Calculated properties

KCuNb<sub>2</sub>O<sub>6</sub> in #155; SevenNet-0 (machine-learned potential) (remark: doubtful: the cell and its end members may not have kept one structure); energy of mixing ΔE<sub>mix</sub> (reference states: CuNbO<sub>3</sub> and KNbO<sub>3</sub>, both in space group R-3c) 68.56 meV atom⁻¹